Computed values

| formula | symmetry | system | functional | remark | result |
|---|---|---|---|---|---|
| PtAg2Cu4 | R3m | - | PBEsol | - | density of electronic states g(E) within roughly 0.2 eV on either side of the Fermi level 0.322 states/eV per atom; polycrystalline shear modulus in the Voigt-Reuss-Hill approximation 50.01 GPa; Young's modulus (Voigt–Reuss–Hill average) 136.1 GPa; elastic stiffness coefficient c11 258.5 GPa; elastic stiffness coefficient c12 136.7 GPa; elastic stiffness coefficient c13 109.0 GPa |
| Hg2InSe | C2/m | (110) surface, 7.8 Å film | HSE06 | - | electron affinity (EA) 3.8 eV |
| Rb2AgRhCl6 | P-3m1 | - | HSE06 | - | computed band gap 3.1 eV |
| Nb2SnPb3 | Fdd2 | - | PBEsol | - | speed of sound (longitudinal, polycrystalline) 3.798 km/s; polycrystalline transverse sound velocity 2.056 km/s; elastic Debye temperature θD 239.5 K |
| KNaZnSe2 | C2/c | (001) surface, 10.8 Å film | r2SCAN | - | ionization potential 4.8 eV |
| In4GaB2As7 | Imm2 | neutral In vacancy (V_In) (site 1 of 2), 28-atom supercell, referenced to the pure elements | LDA | doubtful: it includes the strain energy of another functional's geometry | energy of formation 2.6 eV |
| CoIn2 | Fddd | (010) surface, 7.0 Å film | PET-OMat-S (machine-learned potential) | - | surface energy σ 0.8 J m⁻² |
| V4Ru4Ir5 | I4/m | - | PBEsol | - | bulk elastic modulus 313 GPa |
| VCr5 | Cmmm | neutral Cr vacancy (Vac_Cr) (next to 8 Cr), 24-site supercell, μ_V at the V-rich limit | LAK | doubtful: it includes the strain energy of another functional's geometry | energy of formation 3.6 eV |
| Y2Pd6P3 | P31m | S replacing P (S_P), on 1 of 9 sublattice sites | r2SCAN | - | density of electronic states g(E) within roughly 0.4 eV on either side of the Fermi level 0.424 states/eV per atom |
| MgYAu4Zn2 | - | (11-20) film, about 9 Å thick | HISS | - | computed band gap 0.0 eV |
| SrLa2Sn2 | P4/mbm | Sb replacing Sn (Sb_Sn), on 1 of 12 sublattice sites | r²SCAN+rVV10 | - | density of electronic states g(E) within roughly 0.4 eV on either side of the Fermi level 0.677 states/eV per atom |
| Ag11CuSn3Sb | Pmm2 | neutral Ag vacancy (site 6 of 6), 32-atom cell | r²SCAN+D3(BJ)-ATM | - | density of electronic states g(E) within roughly 0.4 eV on either side of the Fermi level 0.272 states/eV per atom |
| BaSr3Se3Te | Immm | - | PET-OMAD-S (machine-learned potential) | - | V/N 33 Å³/atom |
| Pd6Ge2As | P-62m | (10-10) surface, d_slab = 17.8 Å | PBEsol | - | density of electronic states g(E) within roughly 0.2 eV on either side of the Fermi level 0.238 states/eV per atom |
| TaCl3Br | C2/m | - | MACE-MPA-0+D3(BJ) (machine-learned potential) | - | polycrystalline shear modulus in the Voigt-Reuss-Hill approximation 9.92 GPa; Young's modulus (Voigt–Reuss–Hill average) 24.55 GPa; highest Gamma-point phonon wavenumber of the calculated cell 352.6 1/cm; νH 0.237 |